{"formula": "amorphous Si:H (37 at.% H, mass density 1.832 g cm⁻³)", "xc": "r²SCAN+rVV10", "remark": "a learned potential made the glass", "Young's modulus [GPa]": 55.0, "mean coordination": 3.99, "average bond length d_avg [angstrom]": 2.349, "E_form [eV/atom]": 0.179, "pressure P [GPa]": 0.39}